Calculated properties

| formula | space group | case | method | remark | result |
|---|---|---|---|---|---|
| hexagonal Sr6SiSn2 | P-62m, hexagonal | (10-10) surface plane, 7.5 Å thick | PBEsol | - | specific surface energy 0.65 J/m² |
| Co2FeAl | Fm-3m | Cu substituting for Co, 1 in 16 | BEEF-vdW | doubtful: it includes the strain energy of another functional's geometry | energy of substitution 0.88 eV |
| Rh8Cr | - | (100) surface slab, thickness ≈ 8 Å, indexed as {110} in the underlying cubic cell, Ir substituted for the outermost Rh | LDA | - | N(E) within ~0.2 eV of EF 1.266 states/eV per atom |
| trigonal AlGa2NAs2 | P3m1, trigonal | C atom occupying a N lattice site (next to 1 Al), dopant: C, 12.5% | r2SCAN | - | N(E) within ~0.4 eV of EF 0.097 states/eV per atom |
| orthorhombic Sn2AuNiLa | Cmme, orthorhombic | Bi atom occupying a Sn lattice site (5-fold site), 1-in-12 replacement | HSE06 | - | energy of substitution 0.34 eV |
| orthorhombic VTiZr3N5 | Imm2, orthorhombic | (010) surface plane, 4.4 Å thick | MACE-MPA-0 (machine-learned potential) | not the ground state | specific surface energy 1.33 J/m² |
| orthorhombic SnSi5CGe5 | Pmm2, orthorhombic | neutral C antisite on the Sn site, relative to the pure elements, supercell of 48 atoms | PET-MAD-S 1.6 (machine-learned potential) | - | formation enthalpy 1.60 eV |
| orthorhombic Co4AsSb3 | Pmm2, orthorhombic | Sn atom occupying an As lattice site, 1-in-4 replacement | HSE06 | doubtful: it includes the strain energy of another functional's geometry | energy of substitution 0.36 eV |